1. CaCdMo2O8 [I-4]: SevenNet-l3i5 (machine-learned potential) V/N 13 Å^3/atom
2. GaCoF6 [R-3], at 2.5 GPa: GGA-PBEsol V/N 11 Å^3/atom
3. EuMg5 [C2/m]: HSE magnetic moment 1.2 μB/atom
4. PbSi5 [Fmm2], at 2 GPa: GGA-PBEsol density of states within about 0.4 eV of the Fermi energy 0.131 states/eV per atom
5. inverse Heusler Fe2CoGe: WC theoretical band-gap energy 0.0 eV
6. Si2CN4 [Aea2], +1% uniaxial strain along [010], other dimensions held: HSE mean NN distance 1.494 Å, distance from nitrogen to the closest atom in its first coordination shell 1.202 Å, largest N–ligand distance in the first coordination shell 1.735 Å
7. ScPt2Pb [Cmcm]: HSE03 theoretical band-gap energy 0.0 eV
8. MnRu5Ga4 [P4/mmm], on the lattice of MnCo5Ga4: optB86b-vdW magnetic moment 0.2 μB/atom
9. SrIrPdO6 [P312]: PET-OMat-S (machine-learned potential) V/N 14 Å^3/atom
10. Co2PtNi8 [C2/m]: MACE-MPA-0 (machine-learned potential) heat of formation 0.0 eV per atom
11. WSnS2Se2 [P-6m2]: PBE0 (remark: doubtful: the step to a band edge, which was taken from another method's bands, may not hold here) theoretical minimum direct band gap 2.293 eV
12. MgCd2Se3 [P3m1], on the lattice of MgCd2S3: WC hole conductivity effective mass (directional harmonic mean) 0.269 m_e
13. Co2AgSi4 [R-3m]: OFR2 (remark: doubtful: it includes the strain energy of another functional's geometry) heat of formation -0.3 eV per atom
14. W3Se4 [P63/m]: r2SCAN+SOC V/N 21 Å^3/atom
15. beta-O, +2% biaxial strain in the (0001) plane: HSE06+D3 magnetic moment 1.0 μB/atom
16. Ag2SnSbSe4 [P2/m]: HSE density of states within about 0.2 eV of the Fermi energy 0.168 states/eV per atom